First-principles data

Cs₂HfF₄Cl₂ (C2/m), neutral vacant chlorine site, 36-atom supercell by r2SCAN+D3(BJ)-ATM → net spin moment of the cell 1 μB
RbBeF3 (P212121), neutral H interstitial, 40-atom cell by r2SCAN+rVV10 → net spin moment of the cell 1 μB, largest spin moment on one atom 0.775 μB
SrSiO3 (Pm-3m), Lu substituting for Sr, 1 in 8 by r2SCAN meta-GGA (remark: doubtful) → net spin moment of the cell 0.407 μB, largest spin moment on one atom 0.034 μB
beta-tellurium trioxide, manganese dopant on a tellurium site, 25% Mn substitution by MS0 → net spin moment of the cell 1 μB, largest spin moment on one atom 2.249 μB